DFT results

Task: estimate the PBE result for a two-dimensional (2D) nanosheet of C<sub>4</sub>As<sub>3</sub>PTe<sub>2</sub> (remark: doubtful: it includes the strain energy of another functional's geometry).
Answer: mixing energy relative to isostructural C<sub>2</sub>As<sub>2</sub>Te and C<sub>2</sub>P<sub>2</sub>Te sheets -2.538 meV atom⁻¹